Computed values

CaIn2Te2S2 (#5); TPSS (remark: doubtful: it includes the strain energy of another functional's geometry); energy of mixing ΔE_mix (reference states: CaIn2Te4 and CaIn2S4, both in space group I422) 39.51 meV per atom